First-principles data

Calculations on an O atom (bonded to 1 In and 3 Zn at 1.93 to 2.33 Å) in amorphous InGaZnO₄ (quenched sample no. 5, free of defects) with r2SCAN (remark: such values missed their lab check; a learned potential made the glass) yield a ¹⁷O quadrupole coupling constant (C_Q) of 2.93 MHz and a quadrupolar asymmetry of 0.36.